Formula & Space group & Case & Theory & RPA-calculated energy liberated on incorporation of H$_{2}$ [eV per molecule] \\
\hline
FeB-type TiSi & Pnma & reaction: uptake_H2 & the RPA on a reaction (on r2SCAN's orbitals) & 0.00 \\